Simulation summary

bare zinc-blende ZnS(110), Cl atom (in Cl3Si; bonded to Si; one of 2 alike) of reacted SiCl4 (split into Cl3Si (on S and Zn) and Cl (on Zn)), adsorbed at a surface density of 0.82 × 10¹⁴ per cm² by r²SCAN on r²SCAN+rVV10 geometries (remark: other products may be lower) => Bader charge of Cl (ground state) -0.73 e, Bader charge of Cl (with the core hole, counting its charge) 0.04 e, adsorbate's gain of Bader electrons with the core hole (which overstates the charge transfer) 0.24, range of the initial-state Cl 2p3/2 shifts over the like atoms (highest less lowest) 0.06 eV
A-type lanthanum oxide, Y_La–Al_La pair, charge +1, spin 1/2, about C1 symmetry, nucleus: Al with 4 O at 1.80 to 1.81 Å, part of the defect, 3.58 Å from the atom with the most spin by DD-PBE0 on HSE06 geometries (remark: a lower, rearranged state exists) => quadrupole coupling eQVzz/h of ²⁷Al 8.39 MHz, net spin on the atom (in its Voronoi cell) -0.001 electrons
an NbOI2-type monolayer of NbOClBr (Cl and Br on alternate bridges, with the metals paired across Cl), uniform polarization reversal at fixed lattice by r²SCAN+rVV10 (remark: not checked against measurements) => switching barrier 18.31 meV per 8-atom cell
ZrS2 (zirconium disulfide) (P-3m1), 1T, shear along [2-1-10] on (0001), with the other stress components fully relaxed by r²SCAN+rVV10 (remark: the indices depend on the axes' setting, which may be turned 180° about c from the usual one) => stiffness of the softest long-wavelength acoustic wave (at 7% shear strain) 1.9 GPa
HfC (hafnium carbide) (Fm-3m), Mo diffusing by the vacancy mechanism, Hf sublattice, paired with V_Hf, rich limits at the elemental references or the onset of spontaneous vacancy formation, other compounds not considered by optB86b-vdW on r²SCAN geometries (remark: the same calculation in r2SCAN missed its lab check; a lower path may be missing; diffusion in real samples may be far faster) => activation energy of diffusion with equilibrium vacancies (Hf-rich) 13.34 eV, activation energy of diffusion with equilibrium vacancies (C-rich) 11.92 eV
3C-silicon carbide (F-43m), point defect Co_i, -1 charge state, excluding phonon scattering by free carriers by HSE06 (partly with r²SCAN force constants) + T-matrix and Boltzmann transport (remark: the same calculation in r2SCAN missed its lab check on dopants that give free carriers; the defect's scattering is probably a little low; may not be converged in the phonon mesh) => lattice thermal conductivity at 300 K (1e17 defects/cm³) 539 W/(m K), lattice thermal conductivity at 300 K (1e18 defects/cm³) 518 W/(m K), lattice thermal conductivity at 300 K (1e19 defects/cm³) 421 W/(m K), lattice thermal conductivity at 300 K (1e20 defects/cm³) 239 W/(m K), lattice thermal conductivity at 300 K (1e21 defects/cm³) 93.8 W/(m K)
decomposition of surface-bound CHCHCCHO to surface-bound CHCHCCO and hydrogen adatom on Ir(100) by r²SCAN+rVV10//rev-vdW-DF2 (remark: the same calculation in rev-vdW-DF2 missed its lab check) => activation barrier from the adsorbed reactant 0.89 eV
amorphous In-Ga-Zn-O (In:Ga:Zn = 2:1:1), O atom (bonded to 3 In and 1 Ga; 2.56 Å from the defect) at an O vacancy (charge +2; the missing O was bonded to 3 In and 1 Ga; nearest metals In at 2.2 Å, In at 2.3 Å, Ga at 2.4 Å, In at 2.5 Å and In at 3.3 Å) by LAK on r²SCAN geometries (remark: such values missed their lab check; a learned potential made the glass) => quadrupole coupling C_Q of ¹⁷O 3.14 MHz
In2O3 (amorphous), O atom (bonded to 4 In; 3.30 Å from the defect) at an O vacancy holding one H (charge +1; as H on metal; the missing O was bonded to 4 In; nearest metals In at 2.0 Å, In at 2.4 Å, In at 2.5 Å, In at 2.6 Å and In at 3.4 Å) by r2SCAN meta-GGA (remark: not checked against measurements; a learned potential made the glass; without the cell's charged background, about 0.2 eV higher per unit of positive charge; with the core hole its sign may differ) => initial-state O 1s binding-energy shift (relative to its element's mean in the defect-free film) 0.02 eV, initial-state O 1s binding-energy shift (relative to the same atom without the defect) -0.06 eV
diffusion of the pair of substitutional Si and a vacancy on Al sites along the Σ11 (113)[1-10] symmetric tilt grain boundary in L12 Al3Sc by DFT (PBEsol) (remark: not checked against measurements) => segregation energy from the same defect in bulk Al3Sc (negative if bound) -0.13 eV
amorphous InGaO_x (In/Ga = 2/1), In atom (neighbours O at 2.09, 2.15, 2.16, 2.23 and 2.27 Å; nearest metal Ga at 3.12 Å; 3.55 Å from the defect) at an O vacancy (charge +2; the missing O was bonded to 2 In and 1 Ga; nearest metals Ga at 2.0 Å, In at 2.2 Å, In at 2.6 Å, In at 3.0 Å and Ga at 3.4 Å) by r²SCAN ΔSCF (remark: not checked against measurements; a learned potential made the glass; without the cell's charged background, about 0.2 eV higher per unit of positive charge) => core-level In 3d binding-energy shift (relative to its element's mean in the defect-free film) 0.18 eV
zinc-blende AlAs (F-43m), C on As's site, charge -1, Td symmetry, local vibrational mode: the 3rd highest of 4, mostly of atoms other than the defect's C, degenerate, in a phonon gap by PBEsol at r²SCAN's lattice (remark: its lab check passed, but had no case like this) => harmonic wavenumber (64-site cell, one k-point) 285 cm-1
single Si vacancy in the near-interface region of Al2O3 on (001)-oriented Si, Si region, 4.6 Å from its upper (001) boundary with Al2O3 (interface no. 1), 4 Si in the site's first coordination shell by TASK (remark: one site in one model; a metastable level in HSE06; a nearby site is lower; a lower state of another sort isn't counted; includes a wider rearrangement of the stack; not converged with the cell's size; the same calculation in HSE06 missed its lab check) => transition level above valence band of Si (0/-1) 0.81 eV
Ca at the Σ3 (112)[1-10] symmetric tilt grain boundary in bcc Mo, one solute atom per 0.73 nm² by RPBE (remark: only its sign in r2SCAN was checked against measurements) => Rice-Wang change in the work of separation per solute atom (negative if embrittling) (solute at its most stable site on either fracture surface) -3.75 eV
amorphous InZnO_x (In/Zn = 2/1), In atom (bonded to 6 O at 2.09 to 2.36 Å), melt-quench model no. 8, without defects by r²SCAN with semicore states (remark: such values missed their lab check, which had only other elements; a learned potential made the glass) => quadrupole coupling C_Q of ¹¹⁵In -134 MHz
I adatom defect in free-standing monolayer MoSe2 (2H phase) by r²SCAN+rVV10 (remark: not checked against measurements) => formation energy when neutral (from solid I) 0.77 eV
(110) facet of RuAl, Al/Ru-terminated, with adsorbed CO, cell cross-section 1.01 nm^2 by rev-vdW-DF2 (remark: not checked against measurements) => mean adsorption energy per adsorbate (negative if bound) (11.8 per nm²) -1.77 eV, mean adsorption energy per adsorbate (negative if bound) (12.8 per nm²) -1.62 eV
argutite (germanium dioxide), point defect Zn_Ge, total spin moment of 2 μB in the 0 charge state and 1 μB in the -1 charge state, with a metastable structure in the 0 charge state by HISS + one-dimensional multiphonon theory with HSE06 coupling (remark: a lower electronic state was found; a real capture probably passes through an excited state; the carrier changes its orbital on the way; from an extrapolated curve; near or past the s-wave limit, so it only shows fast capture; such values missed their lab check badly, and real capture can be far faster) => direct multiphonon capture cross-section at 300 K (hole capture at charge -1) 8e-13 cm²
hydroxyl-covered (0001) face of alpha-Al2O3 with 15.3 bridged OH groups/nm², band of the O-H stretch of hydrogen-bonded OH bonded to two Al and Hf (one mode per cell) at the reacting site after the step O-H* + O-Hf(OH)3* → (O)2Hf(OH)2* + H2O (earlier: HfCl4 binds at O-H and loses Cl as HCl, then H2O replaces the grafted group's Cl with OH, releasing HCl (three times)), supercell cross-section 1.4 nm² by r²SCAN+rVV10 (remark: the product may have lower forms) => mean length of the stretching bonds 0.980 Å, Cartesian force constant between the bond's two atoms (along the bond) 41.1 eV/Å², hydrogen-bond length from H to O 2.07 Å
single Bi adatom at an A step (with a square microfacet) of Pt(111) by DFT (PBEsol) (remark: the same calculation in r2SCAN+rVV10 missed its lab check on metal adatoms) => adsorption energy at the step's foot, from the free atom (negative if bound) -5.493 eV
Ti in place of an interfacial Sc atom in the Al3Sc(111)/Ru(0001) coincidence cell, one solute per 0.87 nm² of interface, lattice-matched at 3:13 surface cells with a 16.1° twist, mismatch strain of 2.7% and 2.7% taken up by Ru by r2SCAN meta-GGA (remark: not checked against measurements; an idealized interface, with no sites tried inside the Ru) => segregation energy from a substitutional site in bulk Al3Sc (negative if bound) (most stable site) -0.33 eV
C at the Σ11(332)[1-10] STGB in bcc W, at interstitial sites, 4.25 atoms nm⁻² of solute by PBEsol + spin-orbit coupling + Landauer transport (remark: the same calculation in r2SCAN missed its lab check on pure metals' clean boundaries; the functionals differ widely on the added resistance; may not be converged) => specific resistance added to the clean boundary's -0.25 fΩ m², specific resistance 1.71 fΩ m², mean electron reflection probability 57.4 %, Landauer conductance per area 0.3351 ×10¹⁵ S/m²
N vacancy with 2 H atoms added near the interface between Al2O3 and GaN(0001), 1.5 Å from the Al2O3/Ga-face GaN(0001) interface (interface 1), on the GaN side by r2SCAN meta-GGA (remark: one site in one model; the defect moves or rebonds away from this site; includes a wider rearrangement of the stack; not checked against measurements) => binding energy (positive if bound) relative to 2 separate atoms of interstitial H 5.1 Å into the GaN (Fermi level at the CBM of GaN) 3.02 eV
regular hafnium–oxygen bond near the interface of HfO2 on In-terminated InAs(001), 3.2 Å into the amorphous HfO2 from interface 1, the upper cation-terminated (001) face of InAs against HfO2, total charge 0, reaction: among the atoms of Hf-O + H2, a step that breaks In-O, In-O, O-Hf, O-Hf, Hf-O and H-H and forms In-O, In-H, O-Hf, O-H, O-Hf, Hf-O and Hf-O by HSE06 hybrid DFT (remark: one path at one site in one model; not checked against measurements) => reaction energy (final less initial state) 0.31 eV